Computed values

Calculations on defect chalcopyrite zinc indium telluride with r²SCAN+rVV10 yield a calculated Kane energy at the minimum direct band gap of 6.66 eV and a calculated absorption onset offset E_onset − Eg of 0.08 eV. Calculations on Ba2Zn2As2O [P-4m2] with DFT (r2SCAN) yield a calculated Kane energy at the minimum direct band gap of 1.21 eV and a calculated absorption onset offset E_onset − Eg of 0.13 eV. Calculations on sodium magnesium tin telluride (Na2MgSnTe4) [Pc] with r²SCAN+rVV10 yield a calculated Kane energy at the minimum direct band gap of 0.01 eV and a calculated absorption onset offset E_onset − Eg of 0.37 eV. With r²SCAN+rVV10, we obtain for Be10P2Se7 [P3m1] a calculated Kane energy at the minimum direct band gap of 0.01 eV. With r²SCAN+rVV10, we obtain for gallium(II) sulfide [C2/m] (gap: HSE06, wavelength: 589, thickness: 500) a calculated Kane energy at the minimum direct band gap of 2.83 eV. With DFT (r2SCAN), we obtain for KBOC [R3m] (gap: HSE06, wavelength: 532, thickness: 500) a calculated Kane energy at the minimum direct band gap of 0.87 eV. Calculations on antifluorite potassium sulfide with r²SCAN+rVV10 yield a calculated Kane energy at the minimum direct band gap of 4.62 eV. With r²SCAN+rVV10, we obtain for cesium silver telluride (CsAg3Te2) [C2/m] a calculated Kane energy at the minimum direct band gap of 0.70 eV. Calculations on antimony tetroxide [Pnna] with r²SCAN+rVV10 yield a calculated Kane energy at the minimum direct band gap of 0.12 eV. With r²SCAN+rVV10, we obtain for cesium rubidium oxide (Cs3RbO2) [R-3m] a calculated Kane energy at the minimum direct band gap of 0.11 eV and a calculated absorption onset offset E_onset − Eg of 0.64 eV. With DFT (r2SCAN), we obtain for AlBO3 [R-3c] a calculated Kane energy at the minimum direct band gap of 4.50 eV. With DFT (r2SCAN), we obtain for BaGaSiH [P3m1] a calculated Kane energy at the minimum direct band gap of 1.00 eV and a calculated absorption onset offset E_onset − Eg of 0.51 eV. Calculations on NH4In2I3 [P3m1] (gap: HSE06, wavelength: 1064, thickness: 500) with DFT (r2SCAN) yield a calculated Kane energy at the minimum direct band gap of 0.05 eV. With DFT (r2SCAN), we obtain for Ba3Ti3O6(BO3)2 [P31m] a calculated Kane energy at the minimum direct band gap of 0.39 eV. With r²SCAN+rVV10, we obtain for Cs2SnBi2 intermetallic [Ibam] a calculated Kane energy at the minimum direct band gap of 0.31 eV and a calculated absorption onset offset E_onset − Eg of 0.24 eV. With r²SCAN+rVV10, we obtain for Sn2(BO3)Br [P321] (gap: HSE06, wavelength: 589, thickness: 500) a calculated Kane energy at the minimum direct band gap of 1.53 eV. With DFT (r2SCAN), we obtain for Ca3SnH2 [Cmcm] a calculated Kane energy at the minimum direct band gap of 0.00 eV and a calculated absorption onset offset E_onset − Eg of 0.68 eV. Calculations on potassium metatitanate [Cmcm] with DFT (r2SCAN) yield a calculated Kane energy at the minimum direct band gap of 0.42 eV. Calculations on germanium disulfide [Pbam] (gap: HSE06, wavelength: 589, thickness: 500) with DFT (r2SCAN) yield a calculated Kane energy at the minimum direct band gap of 0.00 eV. With DFT (r2SCAN), we obtain for Cd4P2Se [P42/nmc] (gap: HSE06, wavelength: 589, thickness: 500) a calculated Kane energy at the minimum direct band gap of 3.10 eV. Calculations on rubidium lithium titanium telluride (Rb2Li2TiTe4) [P42/mcm] (gap: HSE06, wavelength: 589, thickness: 500) with r²SCAN+rVV10 yield a calculated Kane energy at the minimum direct band gap of 0.00 eV. With DFT (r2SCAN), we obtain for scandium phosphide (ScP5) [P21/m] a calculated Kane energy at the minimum direct band gap of 0.26 eV. With r²SCAN+rVV10, we obtain for indium aluminum antimonide (InAlSb2) [P-4m2] (gap: HSE06, wavelength: 589, thickness: 500) a calculated Kane energy at the minimum direct band gap of 11.00 eV. With DFT (r2SCAN), we obtain for TlSbSe2 [R3m] (gap: HSE06, wavelength: 589, thickness: 500) a calculated Kane energy at the minimum direct band gap of 1.15 eV.